DFT results

- gas-phase dissociative electron attachment e⁻ + Ga(SMe)3 → Ga(SMe)2 + SMe⁻: r2SCAN-D4//ωB97X-D3(BJ) (remark: not checked against measurements) reaction threshold energy from thermochemistry at 0 K 1.53 eV
- gas-phase dissociative electron attachment e⁻ + Ni(OMe) → Ni⁻ + OCH3: PBE0-D3(BJ)//ωB97X-D3(BJ) (remark: not checked against measurements) reaction threshold energy from thermochemistry at 0 K 1.56 eV
- gas-phase ion-pair formation e⁻ + GeH2(NHMe2) → GeH2⁻ + HNMe2⁺ + e⁻: r2SCAN-D4//ωB97X-D3(BJ) (remark: not checked against measurements) reaction threshold energy from thermochemistry at 0 K 7.96 eV
- the gas-phase dissociative electron attachment e⁻ + WCl5(NEtMe) → WCl5 + NEtMe⁻: ωB97M-V//ωB97X-D3(BJ) (remark: not checked against measurements) reaction threshold energy from thermochemistry at 0 K 1.36 eV
- the gas-phase ion-pair formation e⁻ + SiH2(NH2)2 → SiH2(NH2)⁺ + NH2⁻ + e⁻: B2GP-PLYP-D3(BJ)//ωB97X-D3(BJ) (remark: not checked against measurements) reaction threshold energy from thermochemistry at 0 K 10.48 eV
- dissociative ionization of gas-phase SnCl2(AsH3) by electron impact to give SnCl(AsH3)⁺ + Cl + 2e⁻: CCSD(T)//ωB97X-D3(BJ) (remark: not checked against measurements) reaction threshold energy from thermochemistry at 0 K 10.37 eV
- gas-phase dissociative ionization e⁻ + InMe3(SMe2) → InMe2(SMe2) + CH3⁺ + 2 e⁻: PBE0-D3(BJ)//ωB97X-D3(BJ) (remark: not checked against measurements) reaction threshold energy from thermochemistry at 0 K 12.69 eV
- gas-phase dissociative electron capture by [CuI]2 to give CuI and the CuI⁻ anion: PBE0-D3(BJ)//ωB97X-D3(BJ) (remark: not checked against measurements) reaction threshold energy from thermochemistry at 0 K 0.96 eV
- dissociative ionization of gas-phase GaH(NH2) by electron impact to give Ga(NH2)⁺ + H + 2e⁻: PBE0-D3(BJ)//ωB97X-D3(BJ) (remark: not checked against measurements) reaction threshold energy from thermochemistry at 0 K 9.74 eV
- gas-phase ion-pair formation e⁻ + MoF5(NHtBu) → MoF5⁻ + NHtBu⁺ (rearranged) + e⁻: B2GP-PLYP-D3(BJ)//ωB97X-D3(BJ) (remark: not checked against measurements) reaction threshold energy from thermochemistry at 0 K 4.15 eV
- the gas-phase dissociative ionization e⁻ + SiHClBrI → SiHClBr + I⁺ + 2 e⁻: r2SCAN-D4//ωB97X-D3(BJ) (remark: not checked against measurements) reaction threshold energy from thermochemistry at 0 K 13.37 eV
- the gas-phase dissociative ionization e⁻ + SCl3 → SCl2 + Cl⁺ + 2 e⁻: ωB97M-V//ωB97X-D3(BJ) (remark: not checked against measurements) reaction threshold energy from thermochemistry at 0 K 13.65 eV
- gas-phase ion-pair formation e⁻ + VO(OMe)3 → VO(OMe)2⁻ + OCH3⁺ (rearranged) + e⁻: ωB97M-V//ωB97X-D3(BJ) (remark: not checked against measurements; far from the other functionals) reaction threshold energy from thermochemistry at 0 K 9.30 eV
- the gas-phase ion-pair formation e⁻ + InCl2(dmae) → InCl2⁻ + dmae⁺ (rearranged) + e⁻, dmae: 2-dimethylaminoethoxo: PBE0-D3(BJ)//ωB97X-D3(BJ) (remark: not checked against measurements) reaction threshold energy from thermochemistry at 0 K 5.54 eV
- the gas-phase dissociative electron attachment e⁻ + SnF3I → SnF3 + I⁻: ωB97M-V//ωB97X-D3(BJ) (remark: not checked against measurements) reaction threshold energy from thermochemistry at 0 K -0.54 eV
- dissociative ionization of gas-phase PtF5 by electron impact to give PtF4⁺ + F + 2e⁻: r2SCAN-D4//ωB97X-D3(BJ) (remark: not checked against measurements) reaction threshold energy from thermochemistry at 0 K 13.62 eV
- dissociative electron capture by gaseous SnCl3(NiPr2) to give SnCl2(NiPr2) + Cl⁻: ωB97M-V//ωB97X-D3(BJ) (remark: not checked against measurements) reaction threshold energy from thermochemistry at 0 K -0.23 eV
- gas-phase dissociative electron attachment e⁻ + B(CH2Ph)Cl2 → BCl2⁻ + CH2Ph: PBE0-D3(BJ)//ωB97X-D3(BJ) (remark: not checked against measurements) reaction threshold energy from thermochemistry at 0 K 2.64 eV
- gas-phase dissociative ionization e⁻ + SiBr(OMe) → SiBr + OCH3⁺ (rearranged) + 2 e⁻: r2SCAN-D4//ωB97X-D3(BJ) (remark: not checked against measurements) reaction threshold energy from thermochemistry at 0 K 11.94 eV
- the gas-phase dissociative electron attachment e⁻ + SiCl3(NEt2) → SiCl2(NEt2)⁻ + Cl: PBE0-D3(BJ)//ωB97X-D3(BJ) (remark: not checked against measurements) reaction threshold energy from thermochemistry at 0 K 2.48 eV
- the gas-phase dissociative electron attachment e⁻ + GaMe2(nBu) → GaMe(nBu)⁻ + CH3: ωB97M-V//ωB97X-D3(BJ) (remark: not checked against measurements) reaction threshold energy from thermochemistry at 0 K 2.19 eV
- dissociative electron capture by PdO yielding Pd⁻ + O in the gas phase: CCSD(T)//ωB97X-D3(BJ) (remark: not checked against measurements) reaction threshold energy from thermochemistry at 0 K 1.77 eV
- the gas-phase dissociative electron attachment e⁻ + AsHEt → AsH + C2H5⁻: CCSD(T)//ωB97X-D3(BJ) (remark: not checked against measurements) reaction threshold energy from thermochemistry at 0 K 2.56 eV
- gas-phase dissociative electron attachment e⁻ + MoCl4(PMe3) → MoCl4⁻ + PMe3: PBE0-D3(BJ)//ωB97X-D3(BJ) (remark: not checked against measurements) reaction threshold energy from thermochemistry at 0 K -1.17 eV
- dissociative ionization of gas-phase RuOBr2 by electron impact to give RuOBr⁺ + Br + 2e⁻: CCSD(T)//ωB97X-D3(BJ) (remark: not checked against measurements; some of this molecule's thresholds have a large triples correction; a ground state's spin is unsure; spin-contaminated) reaction threshold energy from thermochemistry at 0 K 11.95 eV
- the gas-phase dissociative electron attachment e⁻ + Fe(CO)(NO)2 → Fe(NO)2⁻ + CO: B2GP-PLYP-D3(BJ)//ωB97X-D3(BJ) (remark: not checked against measurements) reaction threshold energy from thermochemistry at 0 K -0.25 eV
- the gas-phase dissociative electron attachment e⁻ + GeH2(OH)2 → GeH(OH)2⁻ + H: PBE0-D3(BJ)//ωB97X-D3(BJ) (remark: not checked against measurements) reaction threshold energy from thermochemistry at 0 K 1.53 eV
- gas-phase electron-impact dissociative ionization e + Pt(C2H4)(CO)2 → Pt(CO)2⁺ + C2H4 + 2e: ωB97M-V//ωB97X-D3(BJ) (remark: not checked against measurements; far from the other functionals) reaction threshold energy from thermochemistry at 0 K 9.84 eV
- the gas-phase dissociative electron attachment e⁻ + RhMe(CO)2 → Rh(CO)2 + CH3⁻: B2GP-PLYP-D3(BJ)//ωB97X-D3(BJ) (remark: not checked against measurements) reaction threshold energy from thermochemistry at 0 K 2.33 eV
- dissociative electron capture by gaseous WF6 to give WF5 + F⁻: CCSD(T)//ωB97X-D3(BJ) (remark: not checked against measurements; some of this molecule's thresholds have a large triples correction) reaction threshold energy from thermochemistry at 0 K 1.67 eV
- the gas-phase dissociative electron attachment e⁻ + ZnEtBr → ZnBr⁻ + C2H5: PBE0-D3(BJ)//ωB97X-D3(BJ) (remark: not checked against measurements) reaction threshold energy from thermochemistry at 0 K 0.62 eV
- dissociative ionization of gas-phase RhCl3 by electron impact to give RhCl2⁺ + Cl + 2e⁻: PBE0-D3(BJ)//ωB97X-D3(BJ) (remark: not checked against measurements; a ground state's spin is unsure) reaction threshold energy from thermochemistry at 0 K 12.00 eV